Nb4Mo3Ru2 in P-3m1, No. 164 was studied in PET-OMat-S (machine-learned potential), where its volume equals 16.4 Å³/atom.

BaSr3Zn3F14 in P31m, No. 157 was studied in SevenNet-0+D3(BJ) (machine-learned potential), where its volume equals 14.3 Å³/atom.

ordered Mg0.8Zn0.2S0.6Se0.4 in Cm, No. 8 was studied in r2SCAN meta-GGA, where its volume equals 23.4 Å³/atom.

Within GGA-PBEsol, Ag5AuIn4Sb4 in P-1, No. 2 (remark: doubtful: the cells may differ in a second way, such as a distortion that only some of them made, so their differences needn't come from the stated change) is found to have a volume of 23.3 Å³/atom.

Within PET-OMat-S (machine-learned potential), Zr2Ni2Ag in P4/mbm is found to have a volume of 16.7 Å³/atom.

Ta3V3Co10 in Imm2, No. 44 was studied in PET-OMat-S (machine-learned potential), where its volume equals 12.3 Å³/atom.

Within r2SCAN meta-GGA, UCuGe in P-6m2 is found to have a volume of 19.8 Å³/atom.

ordered Hf0.5Ti0.5NiSi in R3m, No. 160 was studied in GAM, where its volume equals 14.8 Å³/atom.